Simulation summary

Compound & Space group & System & Functional & Remark & E_f [eV] \\
\hline
BaCuZnAl & R3m, rhombohedral & neutral vacant Cu site, 32 atoms per supercell, pure elements as reference & HSE06 & doubtful: it includes the strain energy of another functional's geometry & 0.8 \\
SrTiF₅ & C2/c, monoclinic & neutral Ti antisite on the Sr site, 28 atoms per supercell, pure elements as reference & mBEEF & doubtful: it includes the strain energy of another functional's geometry & 3.6 \\
NbVC & P3m1, trigonal & neutral Nb antisite on the vanadium site (site 2 of 3), 36 atoms per supercell, pure elements as reference & r²SCAN-L & doubtful: it includes the strain energy of another functional's geometry & 0.0 \\
MgPt₁₂Ga₃ & P4/mmm, tetragonal & neutral Pt antisite on the Ga site (site 2 of 2), 32 atoms per supercell, pure elements as reference & PBEsol & - & 2.1 \\
Pd3Al & I4/mcm & neutral Al vacancy, 32-atom cell, Al-rich & r²SCAN+SOC & doubtful: it includes the strain energy of another functional's geometry & 3.7 \\
MnPd6Al & P4/mmm & neutral Al-on-Mn antisite, 32-atom cell, from the pure elements & SevenNet-l3i5 (machine-learned potential) & - & -1.2 \\
Cd3ZnTe4 & Pm & neutral Cd-on-Zn antisite, 32-atom cell, from the pure elements & r2SCAN & - & -0.1 \\
TiMo5Pt2 & P-4m2 & neutral H interstitial, 32-atom cell, from the pure elements & r²SCAN+D3(BJ)+SOC & doubtful: it includes the strain energy of another functional's geometry & 0.0 \\
Mg₃CdSn₂O₈ & C2/m, monoclinic & neutral vacant O site (next to 1 Cd, 1 Mg and 2 Sn), 28 atoms per supercell, pure elements as reference & TPSS & doubtful: it includes the strain energy of another functional's geometry & 4.4 \\
In₅PAsSb₃ & Imm2, orthorhombic & neutral vacant Sb site (site 1 of 3), 30 atoms per supercell, pure elements as reference & r2SCAN & - & 2.5 \\
Pd₉CuIn₂ & P4/mmm, tetragonal & neutral Cu antisite on the Pd site (site 2 of 4), 24 atoms per supercell, pure elements as reference & rVV10 & doubtful: it includes the strain energy of another functional's geometry & 0.1 \\
Sr2Au2Al & Fdd2 & neutral O interstitial, 30-atom cell, from the pure elements & PBEsol & - & -4.7 \\
ScFe5Ga7 & Cm & neutral Sc-on-Ga antisite (next to 5 Fe, 5 Ga and 2 Sc), 26-atom cell, from the pure elements & LDA & doubtful: it includes the strain energy of another functional's geometry & -0.1 \\
Pt₉Pd₂Au & P4/mmm, tetragonal & neutral Pd antisite on the Pt site (site 2 of 4), 24 atoms per supercell, pure elements as reference & r2SCAN & - & -0.1 \\
Zr₂Ta₃WC₆ & P3̄m1, trigonal & neutral vacant Zr site, 36 atoms per supercell, pure elements as reference & BEEF-vdW & doubtful: it includes the strain energy of another functional's geometry & 5.7 \\
Y₂Pt₃PdGa₂ & P3m1, trigonal & neutral Y antisite on the Pt site (next to 3 Ga, 1 Pd, 3 Pt and 4 Y), 32 atoms per supercell, pure elements as reference & PBEsol & - & 2.3 \\
Sn₃PtS₆Te₂ & Cm, monoclinic & neutral vacant S site (site 1 of 4), 24 atoms per supercell, pure elements as reference & PBEsol & - & 1.7 \\
CdZn5S5Se & Cm & neutral Se-on-S antisite (site 3 of 5), 36-atom cell, from the pure elements & WC & doubtful: it includes the strain energy of another functional's geometry & 0.4 \\
delafossite PdCoO₂ & R3̄m, rhombohedral & neutral interstitial C, 28 atoms per supercell, pure elements as reference & LDA & doubtful: it includes the strain energy of another functional's geometry & 3.2 \\
TaV₂Ru & F4̄3m, cubic & neutral vacant vanadium site (next to 4 Ru and 4 V), 32 atoms per supercell, pure elements as reference & r²SCAN+SOC & - & 4.0 \\
Ta2MoSe4Te2 & P3m1 & neutral Ta vacancy (site 1 of 2), 36-atom cell, from the pure elements & r2SCAN & doubtful: it includes the strain energy of another functional's geometry & 4.1 \\
SrLa2Ag & P4mm & neutral La vacancy (next to 4 Ag, 8 La and 1 Sr), 32-atom cell, from the pure elements & r2SCAN & - & 1.3 \\
Zr2Pt3Si4 & P21/c & neutral Si vacancy (11-fold site), 36-atom cell, from the pure elements & r2SCAN & doubtful: the cells may differ in a second way, such as a distortion that only some of them made, so their differences needn't come from the stated change & 1.1 \\
In₆NP₂As₃ & P1, triclinic & neutral vacant In site (site 2 of 6), 24 atoms per supercell, pure elements as reference & LDA & doubtful: it includes the strain energy of another functional's geometry & 3.7 \\